Crystal & System & Method & Remark & E$_{TS}$ relative to the separated reactants [eV] & E$_a$ from the adsorbed state [eV] \\
\hline
amorphous Si3N4 with 4.3 NH2 and 4.3 NH per nm² & reaction [CHO2]* + Ru(EtCp)2 → EtCp* + [CHO2]Ru(EtCp) (Ru(EtCp)2 = bis(ethylcyclopentadienyl)ruthenium) at a full inhibitor layer of HCOOH (bound by HCOOH + NH2* → CHO2* + NH3; 4.3 per nm²), 1.16 nm² cell & ωB97M-V//r2SCAN+rVV10 & not checked against measurements; a higher saddle may lie on the way; from a constrained structure, not a true saddle; its edge-sharing tetrahedra may be unusually reactive; one patch of a glass that a learned potential made; the slab has a lower form & 3.38 & 4.61 \\